Compound & Space group & Theory & Theoretical electronic band gap [eV] \\
\hline
tetragonal AgTaHf & P4/nmm & vdW-DF3-opt1 & 0.00 \\
cubic LuSr2AsO6 & Fm-3m & DSH & 7.05 \\